Computed values

Formula, Space group, Case, Functional, Computed minimum vertical band gap [eV], experiment
AgInS2, I-42d, on the lattice of AgInSe2, DFT-HSE06, 1.254, "unstrained AgInS2 (chalcopyrite, I-42d): band gap 1.87 eV (300 K)"